{"formula": "second transition state in the aqueous cleavage of the Si-N bond of Si(OH)3-NHSi(OH)3 (a cluster model of silicon nitride) by F⁻", "case": "3 further explicit waters, etchant at 1 mol/L, associative path; at this point: H transfer", "xc": "ωB97M-V/SMD//B3LYP-D4", "Si-N Wiberg bond order (bond to the leaving group)": 0.49, "intrinsic atomic orbital charge on the central Si [e]": 1.88, "intrinsic atomic orbital charge on the leaving N [e]": -1.09}
{"formula": "the second transition state in the aqueous cleavage of the Si-N bond of Si(NH2)3-NHSiH3 (a cluster model of silicon nitride) by water (helped by NH3)", "case": "3 further explicit waters, etchant at 1 mol/L, associative path; at this point: Si-N breaks and H transfer", "xc": "ωB97M-V/SMD//B3LYP-D4", "Si-N Wiberg bond order (bond to the leaving group)": 0.46, "intrinsic atomic orbital charge on the central Si [e]": 1.70, "intrinsic atomic orbital charge on the leaving N [e]": -1.08}
{"formula": "the fourth transition state in the aqueous cleavage of the Si-N bond of Si(NH2)2F-NHSiH3 (a cluster model of silicon nitride) by H3PO4", "case": "6 further explicit waters, etchant at 1 mol/L, associative path; at this point: H transfer", "xc": "ωB97M-V/SMD//B3LYP-D4", "Si-N Wiberg bond order (bond to the leaving group)": 0.59, "intrinsic atomic orbital charge on the central Si [e]": 1.79, "intrinsic atomic orbital charge on the leaving N [e]": -1.08}
{"formula": "the first intermediate in the aqueous cleavage of the Si-N bond of Si(NH2)3-NH2 (a cluster model of silicon nitride) by water (helped by H2PO4⁻)", "case": "3 further explicit waters, etchant at 1 mol/L, associative path; at this point: adduct", "xc": "ωB97M-V/SMD//B3LYP-D4", "Si-N Wiberg bond order (bond to the leaving group)": 0.38, "intrinsic atomic orbital charge on the central Si [e]": 1.71, "intrinsic atomic orbital charge on the leaving N [e]": -0.77, "Si-O Wiberg bond order (new bond)": 0.54}
{"formula": "the first intermediate in the aqueous cleavage of the Si-N bond of SiF3-NH2 (a cluster model of silicon nitride) by HF", "case": "3 further explicit waters, etchant at 1 mol/L, associative path; at this point: adduct", "xc": "ωB97M-V/SMD//B3LYP-D4", "Si-N Wiberg bond order (bond to the leaving group)": 0.71, "intrinsic atomic orbital charge on the central Si [e]": 2.02, "intrinsic atomic orbital charge on the leaving N [e]": -0.99}
{"formula": "the second intermediate in the aqueous cleavage of the Si-N bond of Si(NHSiH3)3-NH2 (a cluster model of silicon nitride) by water (helped by NH3)", "case": "3 further explicit waters, etchant at 1 mol/L, associative path; at this point: adduct", "xc": "ωB97M-V/SMD//B3LYP-D4", "Si-N Wiberg bond order (bond to the leaving group)": 0.36, "intrinsic atomic orbital charge on the central Si [e]": 1.70, "intrinsic atomic orbital charge on the leaving N [e]": -0.77, "Si-O Wiberg bond order (new bond)": 0.69}
{"formula": "eighth transition state in the aqueous cleavage of the Si-N bond of Si(NH2)2F-NHSiH3 (a cluster model of silicon nitride) by water (helped by H2SO4)", "case": "3 further explicit waters, etchant at 1 mol/L, its parts already together, associative path; at this point: H transfer", "xc": "ωB97M-V/SMD//B3LYP-D4", "Si-N Wiberg bond order (bond to the leaving group)": 0.47, "intrinsic atomic orbital charge on the central Si [e]": 1.81, "intrinsic atomic orbital charge on the leaving N [e]": -0.94}
{"formula": "third transition state in the aqueous cleavage of the Si-N bond of Si(OH)3-NH2 (a cluster model of silicon nitride) by OH⁻ with N(CH3)4⁺", "case": "3 further explicit waters, etchant at 1 mol/L, its parts already together, associative path; at this point: H transfer", "xc": "ωB97M-V/SMD//B3LYP-D4", "Si-N Wiberg bond order (bond to the leaving group)": 0.36, "intrinsic atomic orbital charge on the central Si [e]": 1.83, "intrinsic atomic orbital charge on the leaving N [e]": -0.76}